DFT results

Within r2SCAN, Sc2BiO [P4/nmm] is found to have a bulk elastic modulus of 94 GPa.
Within r2SCAN, Sc3Rh2 [P4/mmm] is found to have a bulk elastic modulus of 108 GPa.
Within r2SCAN, Sc3CuAl3Sn2 [P-62m] is found to have a bulk elastic modulus of 86 GPa.
Within r2SCAN+U, maricite NaMnPO4 [Pnma] is found to have a bulk elastic modulus of 94 GPa.
V3C [Pmmn] was studied in r2SCAN, where its bulk elastic modulus equals 219 GPa.
Within r2SCAN, MoFeRh2 [I4/mmm] is found to have a bulk elastic modulus of 249 GPa.
Within r2SCAN, Ba3Ca12Mg [P4/mmm] is found to have a bulk elastic modulus of 15 GPa.
Within r2SCAN, CaIrGa6 [P4/mmm] is found to have a bulk elastic modulus of 83 GPa.
Within r2SCAN, Hf2Ta2C3 [C2/m] is found to have a bulk elastic modulus of 237 GPa.
Cr2Rh2N [R-3m] was studied in r2SCAN, where its bulk elastic modulus equals 213 GPa.
Within r2SCAN, Sc5In6 [Immm] is found to have a bulk elastic modulus of 63 GPa.
Within r2SCAN, IrPTe [Pbca] is found to have a bulk elastic modulus of 158 GPa.
Within r2SCAN+rVV10, Sr2ZnBiAs [P21/m] is found to have a bulk elastic modulus of 34 GPa.
SiAsSe3 [R-3] was studied in r2SCAN+rVV10, where its bulk elastic modulus equals 18 GPa.
NaNbSe2 [P63/mmc] was studied in r2SCAN, where its bulk elastic modulus equals 68 GPa.
Within r2SCAN, rhodium vanadate (RhVO4) [Cmcm] is found to have a bulk elastic modulus of 107 GPa.
Y4PS3 [Cmmm] was studied in r2SCAN, where its bulk elastic modulus equals 94 GPa.
Within r2SCAN, YMg2Sn [P4/mmm] is found to have a bulk elastic modulus of 56 GPa.
Eu2PBr [R-3m] was studied in r2SCAN+rVV10, where its bulk elastic modulus equals 38 GPa.
Within r2SCAN, La3ON2 [Immm] is found to have a bulk elastic modulus of 132 GPa.
Within r2SCAN, WNiIr2 [I4/mmm] is found to have a bulk elastic modulus of 334 GPa.
Bi2O2(BO3) [Cmc21] was studied in r2SCAN, where its bulk elastic modulus equals 84 GPa.
Within r2SCAN, CaAu4Si2 [Cmmm] is found to have a bulk elastic modulus of 104 GPa.
Within r2SCAN, tetrapalladium sulfide (Pd4S) [P-421c] is found to have a bulk elastic modulus of 157 GPa.